Calculated properties

Within ωB97M-V/C-PCM//B3LYP-D4, Si–N bond cleavage in the silicon nitride cluster model Si(NHSiH3)(NH2)2-NH2 by F⁻ with NH4⁺ in aqueous solution (3 further explicit waters, etchant at 1 mol/L, its parts already together, associative path) (remark: this method missed its lab check; ωB97M-V's Si-N barriers are far below those from measured etch rates) is found to have a ΔG‡ at 25 °C (maximum rise in G from the reactants or any prior minimum) of 43.5 kJ mol⁻¹ and a log10 of the Eyring rate constant per bond (s⁻¹) at 25 °C and 1 M preassociated etchant of 5.2.

Sc-O bond breaking by HCl(aq) in Sc2O3 modeled as a Sc(OH)F(H2O)-OSc(OH)2(H2O) cluster (3 further explicit waters, etchant at 1 mol/L, its parts already together, a path on which the metal first binds the new group) was studied in r²SCAN-D4/SMD//B3LYP-D4 (remark: this method missed its lab check; the metal has fewer neighbors than in many solids, so may react far more easily than its film; the metal may hold too few waters; ωB97M-V's barriers on metals are below measured ones; forms with a further bridge, which can be much lower, were left out), where its ΔG‡ at 25 °C (maximum rise in G from the reactants or any prior minimum) equals 46.8 kJ mol⁻¹ and its log10 of the Eyring rate constant per bond (s⁻¹) at 25 °C and 1 M preassociated etchant equals 4.6.